DFT results

Crystal; Space group; System; Functional; Remark; Surface formation energy [J m⁻²]
(0001) InGaO3 surface; R-3, #148; 9.5 Å thick; SevenNet-l3i5 (machine-learned potential); -; 0.96
(101) RbAu4In2 surface; I4/mcm, #140; 9.1 Å thick; r²SCAN+SOC; doubtful: it includes the strain energy of another functional's geometry; 0.61
(001) B20 PtAl surface; -; 7.3 Å thick; SevenNet-0 (machine-learned potential); -; 1.07
monoclinic KO3Cl; P21/m; (010) surface, 16.8 Å film; r2SCAN; -; 0.24
(100) TiSiGe surface; C2/m, #12; 20.6 Å thick; PBEsol; -; 1.60
(010) MoPt2-type VPt2 surface; -; 9.4 Å thick; MEAM (force field); -; 2.70
(001) CoCu2 surface; I4/mmm, #139; 5.5 Å thick; EAM (force field); -; 1.47
(110) YPdGe surface; F-43m, #216; 11.4 Å thick; PET-MAD-S 1.6 (machine-learned potential); -; 1.21
(11-20) Ti2Pt2GeSi surface; R3m, #160; 10.4 Å thick; PET-OMat-S (machine-learned potential); -; 1.91
TaP (tantalum phosphide); P-6m2, #187; (11-20) face, 8.3 Å thick; PBE; -; 2.53
Hg2SeTe; R3m; (11-20) surface, 6.7 Å film; PBE+D3; doubtful: it includes the strain energy of another functional's geometry; 0.39
(0001) trigonal tellurium surface; -; 6.0 Å thick; PBE+D3(BJ); -; 0.36
(010) InAlN2 surface; Pna2_1, #33; 10.0 Å thick; PBEsol; -; 1.88
GaSb (gallium antimonide); -; (110) face, 13.0 Å thick; PET-OMat-S+D3(BJ) (machine-learned potential); -; 0.67
(100) ZrLiSiAs surface; P4/nmm, #129; 7.3 Å thick; PBE; doubtful: it includes the strain energy of another functional's geometry; 1.67
NbSb2 (niobium diantimonide); C2/m, #12; (010) face, 3.6 Å thick; PET-OMAD-S (machine-learned potential); -; 1.26
(010) Si2GeN4 surface; P2_1/m, #11; 4.4 Å thick; MACE-MPA-0 (machine-learned potential); -; 2.26
FeCo6; R-3m; (11-20) surface, 3.7 Å film; MACE-MPA-0 (machine-learned potential); -; 2.51
(110) NaBi surface; P4/mmm, #123; 7.3 Å thick; optB88-vdW; -; 0.47
(010) Ti5VC6 surface; C2/m, #12; 13.6 Å thick; PBEsol; -; 3.82
Sn2GeSeTe2; P21/m; (010) surface, 6.5 Å film; SevenNet-0 (machine-learned potential); -; 0.23
Al3PAs2; P3m1; (11-20) surface, 6.0 Å film; PBE; -; 0.80
CoTe; P63/mmc; (11-20) surface, 3.9 Å film; PET-OMat-S (machine-learned potential); -; 0.20
(111) L12 PtNi3 surface; -; 6.3 Å thick; r2SCAN; doubtful: it includes the strain energy of another functional's geometry; 1.84